Simulation summary

| crystal | symmetry | system | method | result |
|---|---|---|---|---|
| In3AgMg4 | P4/mmm, No. 123 | - | r2SCAN | Im ε_inter at ħω = 3 eV 7.6; Im ε_inter at ħω = 5 eV 2.1 |
| LaNiZn | Pnma | - | r2SCAN | 5d-projected electron count per La site in the occupied bands 2.7; occupied La 5d band centre relative to E_F -2.14 eV; 4f-projected electron count per La site in the occupied bands 0.2; occupied La 4f band centre relative to E_F -1.39 eV; 3d-projected electron count per Ni site in the occupied bands 8.9; occupied Ni 3d band centre relative to E_F -1.74 eV |
| PaCsS3 | Pm-3m, No. 221 | - | HSE06 | theoretical E_g 2.09 eV |
| La4Ni2Sn5 | C2/m | - | r2SCAN | C44 51.8 GPa; C55 44.0 GPa; C66 30.1 GPa; C15 1.8 GPa; C25 1.1 GPa; C35 -0.8 GPa |
| SnPdRh2 | P4/mmm, No. 123 | - | r2SCAN | first-neighbor distance r(Rh–Pd) 2.76 Å; first-neighbor distance r(Rh–Sn) 2.76 Å |
| PtN2Se2 | C2/m, No. 12 | - | r2SCAN+rVV10 | theoretical minimum direct band gap with spin-orbit coupling 1.65 eV |
| Li6Nd(BO3)3 | P21/c | - | r2SCAN | mean net atomic charge of Li from Bader analysis 0.90 e; mean net atomic charge of Nd from Bader analysis 2.26 e; mean net atomic charge of B from Bader analysis 2.40 e; mean net atomic charge of O from Bader analysis -1.65 e |
| CuRb4CsSb2 | R-3m, No. 166 | 121Sb Mössbauer spectrum | r2SCAN+rVV10 | Sb isomer shift relative to InSb 1.17 mm/s; Sb quadrupole coupling constant -0.26 mm/s; Sb-site V_zz 0.58 ×10²¹ V/m²; EFG asymmetry (Sb) 0.00 |
| In2Hf3S6 | C2/m | - | r2SCAN | first-neighbor distance r(Hf–S) 2.55 Å; first-neighbor distance r(In–S) 2.95 Å |
| HfF4 | C2/c | - | HSE06 | theoretical E_g 7.79 eV |
| ScZnAg2F7 | Imm2, No. 44 | - | r2SCAN | effective mass of holes in the c direction 14 m0; hole eff. mass (a direction) 16 m0; hole effective mass along [010] 34 m0 |
| ScBaSi | P4/nmm, No. 129 | - | r2SCAN | reflectance at 450 nm 42 %; reflectance at 550 nm 44 %; reflectance at 633 nm 43 %; reflectance at 650 nm 41 % |